According to DFT (PBE), CoNiSi4 (C2/m) (+4.5% shear strain between [010] and [001]) has a calculated bandgap energy of 0.00 eV.